Calculated properties

compound  space group  system  functional  remark  result
Ir  Fm-3m  Al on Ir's site at the 1/2⟨110⟩ 60° dislocation, Burgers vector 1/2⟨110⟩, line along ⟨110⟩, glide plane (111), one defect per 8.1 Å of line  RPBE on PBEsol geometries  the same calculation in r2SCAN missed its lab check in other metals  segregation energy to the dislocation, sign chosen so that positive means attraction 0.40 eV
monoclinic polymorph of Hf0.5Zr0.5O2 (space group P21/c)  -  on a (011) polar-phase template at +3% epitaxial strain, in its own energetically favored orientation, one Hf16Zr16O64 quasirandom configuration  HSE06 on r²SCAN+rVV10 geometries  not checked against measurements  calculated bandgap energy 5.55 eV
pristine tungsten (110) substrate  -  C atom (in C3H9Si; bonded to 3 H and Si, and to W of the surface; one of 2 alike) of the adsorbed product of the step SiMe3(NMe2) → SiMe3* + NMe2*, surface coverage 0.88 nm⁻²  PBEsol ΔSCF on r²SCAN+rVV10 geometries  not checked against measurements; the product may have lower forms  shift in carbon 1s binding energy, after adding the work function of the surface without adsorbate, from that of C bonded to 3 H and one Si in N,N-dimethyltrimethylsilylamine vapour -0.83 eV
amorphous HfO2 with 6.7 OH per nm²  -  reaction [C4H10O3P]* + Ru(tmm)(CO)3 → [C4H10O3P]Ru(tmm)(CO)2* + CO (Ru(tmm)(CO)3 = tricarbonyl(trimethylenemethane)ruthenium) at a full inhibitor layer of butylphosphonic acid (bound by BuPO3H2 + OH* → PC4H10O3* + H2O; 3.3 per nm²), less one molecule per cell,, 1.19 nm² cell  HSE06-D3(BJ)//r²SCAN+rVV10  not checked against measurements; one patch of a glass that a learned potential made; the separated products may be too high  overall reaction energy, separated reactants to separated products 0.73 eV
cubic SrTiO3  Pm-3m  interstitial Mg  DFT-HSE06  a lower state may be missing; a further charge may be stable; this method missed its lab check  maximum stable charge state 2 e; minimum stable charge state 0.00 e
a-In–Ga–Zn–O with cation ratio In:Ga:Zn = 2:2:1  -  O atom (bonded to 2 In, 1 Ga and 1 Zn; 2.81 Å from the defect) at interstitial H (charge -1; as a hydroxyl; nearest metals Zn at 2.3 Å, Zn at 2.4 Å, Ga at 2.7 Å, Zn at 2.7 Å and Ga at 2.7 Å)  DFT-r2SCAN  such values missed their lab check; a learned potential made the glass; the structure isn't a minimum in HSE06; metals trap two of the electrons, and in HSE06 such forms are almost never as stable as charge +1  ¹⁷O C_Q -1.60 MHz; quadrupolar asymmetry 0.44
bare Cu(100)  -  etch step CCl4(g) → CCl3 (on 4 Cu) + Cl (on 4 Cu), where the CCl3 is held only through its Cl, with no bond from its C to the surface (CCl4 breaking its C-Cl bond), 1.01 nm² cell  rev-vdW-DF2//r²SCAN+rVV10  not checked against measurements; a far lower form of the product probably exists  reaction energy from the separated reactants to the product -1.43 eV
bare TiN(100) surface  -  pentanenitrile adsorbed, A = 1.16 nm² per cell  transition-state theory on r²SCAN+rVV10  not checked against measurements  Arrhenius activation energy of molecular desorption at 250 °C 0.97 eV; log10 of the prefactor of molecular desorption in s⁻¹ at 250 °C 17.6; 150 °C rate constant for desorption as the intact molecule, as log10(k/s⁻¹) 6.0; 250 °C rate constant for desorption as the intact molecule, as log10(k/s⁻¹) 8.3; 350 °C rate constant for desorption as the intact molecule, as log10(k/s⁻¹) 9.7; 450 °C rate constant for desorption as the intact molecule, as log10(k/s⁻¹) 10.8
MoO(NH3)Cl2* dissociation to MoO(NH3)Cl* and Cl* on the Mo/N termination of β-Mo2N(001)  -  -  rev-vdW-DF2  this method puts whole depositions too far uphill  reaction energy with each species adsorbed separately -0.38 eV
SiCl3CH3 adsorbed on Si-terminated MnP-type RhSi(011) (axes b < a < c)  -  -  r²SCAN+rVV10//rev-vdW-DF2  the same calculation in rev-vdW-DF2 missed its lab check on binding energies  harmonic ΔG_ads at 200 °C, 10 Pa 0.67 eV; harmonic ΔG_ads at 300 °C, 10 Pa 0.91 eV; harmonic ΔG_ads at 400 °C, 10 Pa 1.14 eV
amorphous Si3N4 surface with 4.3 NH2 nm⁻² and 4.3 NH nm⁻²  -  reaction [C6H4N3]* + Mo(CO)6 → [C6H4N3]Mo(CO)5* + CO at a full inhibitor layer of benzotriazole (bound by benzotriazole + NH2* → C6H4N3* + NH3; 3.4 per nm²), A = 1.16 nm² per cell  ωB97M-V//r²SCAN+rVV10  not checked against measurements; its edge-sharing tetrahedra may be unusually reactive; one patch of a glass that a learned potential made; other bonds change too; the slab has a lower form  energy of the transition state with respect to the separated reactants 0.93 eV; transition-state energy relative to the adsorbed state 1.63 eV; energy of the adsorbed products relative to the separated reactants 0.41 eV; overall reaction energy, separated reactants to separated products 0.43 eV
La-substituted wurtzite Al0.75Sc0.25N (2.08% cation-site substitution)  -  0 GPa, Al35Sc12LaN48 quasirandom supercell, single configuration  r²SCAN+rVV10  this method missed its lab check  thickness-mode electromechanical coupling coefficient kt² 15.1 %
wurtzite GaN (0001) slab model (space group P63mc, 10 cation layers, no substrate)  -  OH⁻/H⁺ adsorbed on the positive/negative polar surface, 3 of each per 2×2 supercell of area 35 Å²  r²SCAN+rVV10  not checked against measurements  relative polar displacement (film center/bulk, along P_bulk) 101 %; absolute in-plane polar displacement of the cations with respect to the anions at mid-film 0.000 Å; relative cation–anion displacement at the centre of the film (positive for cations shifted towards the positive surface) 0.647 Å
otherwise H-covered Si(110)  -  band of the rock of GeH3 bonded to Si (mixed with the motion of the slab's own bonds; 2 modes per cell) at the reacting site before the step GeH3* → GeH* + H2(g) (at two bonded surface atoms (Si-GeH3 and Si-H)), 1.3 nm² cell  r²SCAN+rVV10  not checked against measurements; this method's intensities are noisy on Si and Ge, and weak ones by twofold or more  integrated IR absorption intensity per cell, polarised along the surface normal 1.6 km/mol
isolated neutral He–Cd diatomic system  -  lowest electronic state found, relative to the separated-atom limit  scalar-relativistic LDA  not checked against measurements  pair potential V(r) at r = 0.3 Å 846.3 eV; pair potential V(r) at r = 0.35 Å 584.1 eV; pair potential V(r) at r = 0.4 Å 411.4 eV; pair potential V(r) at r = 0.45 Å 296.3 eV; pair potential V(r) at r = 0.5 Å 218.2 eV; pair potential V(r) at r = 0.6 Å 126.0 eV
adsorption structure of TiCl4 on bare, non-hydroxylated α-Al2O3(1-102)  -  adsorbed as the whole molecule, 0.82 per square nanometre  HSE06-D3//r²SCAN+rVV10  not checked against measurements  adsorption energy E_ads (negative = exothermic) -3.34 eV
a-InGaZnO4 cooled at a rate of 270 × 10¹² K/s  -  O atom (bonded to 3 In and 1 Ga; 2.74 Å from the defect) at an O vacancy holding one H (charge -1; as H on metal; the missing O was bonded to 2 In and 2 Zn; nearest metals Zn at 1.9 Å, In at 2.0 Å, In at 2.5 Å, Zn at 2.8 Å and In at 3.5 Å)  DFT-r2SCAN  such values missed their lab check; a learned potential made the glass; metals trap two of the electrons, and in HSE06 such forms are almost never as stable as charge +1; includes a lasting rearrangement of the glass  ¹⁷O C_Q -3.38 MHz; quadrupolar asymmetry 0.23
gaseous IrCl3(NH2)⁻  -  triplet, anion of: amidotrichloroiridium  ωB97X-D3(BJ)  a ground state's spin is unsure  shortest center-to-ligand Ir-Cl distance 2.287 Å; longest center-to-ligand Ir–Cl distance 2.335 Å; interatomic distance d(Ir-N) 1.906 Å; smallest ∠(Cl–Ir–Cl) 92 °; widest angle at iridium between two Ir–Cl bonds 177 °; smallest Cl–Ir–N bond angle 88 °
amorphous In-Zn oxide (In:Zn = 2:1)  -  O atom (bonded to 2 In and 2 Zn; 3.61 Å from the defect) at interstitial H (charge +1; as a hydroxyl; nearest metals Zn at 2.7 Å, In at 2.7 Å, In at 2.9 Å, Zn at 3.0 Å and In at 3.2 Å)  HSE06 on r²SCAN geometries  such values missed their lab check; a learned potential made the glass  ¹⁷O C_Q -3.47 MHz
Cu2O(100) with 5.6 bridging OH per nm² (a model of copper's native oxide)  -  reaction Hf(NEtMe)4 → Hf(NEtMe)3* + NEtMe* (with further changes of bonds; Hf(NEtMe)4 = tetrakis(ethylmethylamido)hafnium), 1.43 nm² cell  rev-vdW-DF2//r²SCAN+rVV10  not checked against measurements; other bonds change too  annealed-surface reaction energy, separated reactants to adsorbed products -2.03 eV
pseudomorphic Ir on bare TiC(100)  -  1 monolayer  r²SCAN+rVV10  -  WF 4.02 eV; shortest distance between the first layer and substrate C atoms 1.90 Å; net Bader charge per atom of the first layer -0.32 e; absolute value of the Hirshfeld-projected spin moment per atom, top layer 0.00 μB; top-layer d-band centroid relative to the Fermi energy -1.61 eV
gaseous Ru(cyclo[CH2CHCHCHCHCH])(C6H6)  -  -  ωB97X-D3(BJ)  -  dipole moment 1.59 D
densified amorphous SiO2  -  reaction Si-O + H2O → Si-OH + H-O of one molecule with one Si-O bond, at one 1.65 Å bond picked for a low transition state, with the attacked Si bonded to 4 O, and the leaving O to 2 Si at an angle of 123° to the bond  transition-state theory on r²SCAN+rVV10  not checked against measurements; the glass is a bond-switching model; may be several orders of magnitude too high; no tunnelling or back reaction  log₁₀ of the elementary-step rate constant in s⁻¹ once the molecule has reached the bond, at 25 °C 6.5; log10 of the reaction rate per bond in s⁻¹ at 25 °C, in equilibrium with the gas at 1 bar 4.9
amorphous In-Ga-Zn oxide (In:Ga:Zn = 3:1:2)  -  O atom (bonded to 2 In and 1 Ga; 2.95 Å from the defect) at interstitial H (charge -1; as H on metal; nearest metals In at 1.7 Å, Ga at 2.9 Å, In at 3.0 Å, In at 3.4 Å and In at 3.4 Å)  HSE06 on r²SCAN geometries  such values missed their lab check; a learned potential made the glass; usually not the lowest form at this charge  ¹⁷O C_Q 5.75 MHz